dichromium carbide (Cr2C) in No. 166, P substitutional on C, 8.33% P substitution
functional: r2SCAN
density of states N(E) averaged over approximately E_F ± 0.4 eV: 0.840 states/eV per atom

Ca3Mg7Ag4 in No. 12, Zn substitutional on Mg (site 4 of 4), 1 out of 21
functional: HISS
density of states N(E) averaged over approximately E_F ± 0.4 eV: 0.436 states/eV per atom

D019 Mg3Y in No. 194, neutral H interstitial, supercell size: 24 atoms
functional: LDA
density of states N(E) averaged over approximately E_F ± 0.4 eV: 0.717 states/eV per atom

CoPd3Zn4 in No. 123
functional: PBEsol
density of states N(E) averaged over approximately E_F ± 0.4 eV: 0.445 states/eV per atom

Zr2Ti3NbN6 in No. 156, neutral Ti on the Nb site, supercell size: 48 atoms
functional: MS0
remark: doubtful: the cells may differ in a second way, such as a distortion that only some of them made, so their differences needn't come from the stated change
density of states N(E) averaged over approximately E_F ± 0.4 eV: 0.376 states/eV per atom

L12 Pt3Ag in No. 221, Lu substitutional on Ag, 1 out of 8
functional: PBEsol
density of states N(E) averaged over approximately E_F ± 0.4 eV: 0.852 states/eV per atom

Mg5Ga4Al4 in No. 2, neutral vacancy on the Ga sublattice, supercell size: 26 atoms
functional: HSEsol
density of states N(E) averaged over approximately E_F ± 0.4 eV: 0.351 states/eV per atom

Y3PbC in No. 221
functional: r2SCAN+SOC
density of states N(E) averaged over approximately E_F ± 0.4 eV: 0.426 states/eV per atom

CaPd2In7 in No. 139, neutral vacancy on the In sublattice (10-fold site), supercell size: 30 atoms
functional: r2SCAN
density of states N(E) averaged over approximately E_F ± 0.4 eV: 0.405 states/eV per atom

Fe2P-type Pd2Ge, Pb substitutional on Pd (11-fold site), 8.33% Pb substitution
functional: r2SCAN
density of states N(E) averaged over approximately E_F ± 0.4 eV: 0.316 states/eV per atom

ZrCuSn in No. 186
functional: r2SCAN+SOC
density of states N(E) averaged over approximately E_F ± 0.4 eV: 0.384 states/eV per atom

Pd14AuBi in P4/mmm, neutral Au-on-Pd antisite (site 4 of 5), 32-atom cell
functional: r2SCAN
density of states N(E) averaged over approximately E_F ± 0.4 eV: 1.255 states/eV per atom

TiZn in No. 123
functional: vdW-DF3-opt1
density of states N(E) averaged over approximately E_F ± 0.4 eV: 1.026 states/eV per atom

Mg3Y4Ir in P4/mmm, neutral Y-on-Ir antisite, 32-atom cell
functional: rev-vdW-DF2
density of states N(E) averaged over approximately E_F ± 0.4 eV: 0.951 states/eV per atom

SrInB2O6 in No. 148
functional: HSE06
density of states N(E) averaged over approximately E_F ± 0.4 eV: 0.361 states/eV per atom

La3Cu4Al4 in No. 121
functional: HSE06
density of states N(E) averaged over approximately E_F ± 0.4 eV: 0.444 states/eV per atom

Sc6Sn2O in No. 164, neutral Sc on the Sn site, supercell size: 27 atoms
functional: PBEsol
density of states N(E) averaged over approximately E_F ± 0.4 eV: 1.071 states/eV per atom

TiRh3 in Pm-3m, Cu substituting for Rh, 4.17% Cu
functional: r2SCAN
density of states N(E) averaged over approximately E_F ± 0.4 eV: 0.816 states/eV per atom

YPt2Cu2 in No. 139, neutral vacancy on the Pt sublattice, supercell size: 25 atoms
functional: HSE06
density of states N(E) averaged over approximately E_F ± 0.4 eV: 0.237 states/eV per atom

VFe2S4 in No. 8
functional: BLYP
remark: doubtful: a missing or small moment may come from starting with too little spin, or none
density of states N(E) averaged over approximately E_F ± 0.4 eV: 0.817 states/eV per atom
mixing energy relative to V3S4 and Fe3S4 in the C2/m structure: 20.04 meV atom⁻¹

skutterudite rhodium triphosphide, neutral vacancy on the P sublattice, supercell size: 32 atoms
functional: r2SCAN+SOC
density of states N(E) averaged over approximately E_F ± 0.4 eV: 0.168 states/eV per atom

MgRuAs in Pnma, neutral As interstitial, 24-atom cell
functional: r2SCAN
density of states N(E) averaged over approximately E_F ± 0.4 eV: 0.349 states/eV per atom

Ti3Nb2Al2C3 in R-3m
functional: HSE06
density of states N(E) averaged over approximately E_F ± 0.4 eV: 0.261 states/eV per atom

Ca2Ag2Al3Ga3 in C2
functional: v2-sregTM
density of states N(E) averaged over approximately E_F ± 0.4 eV: 0.328 states/eV per atom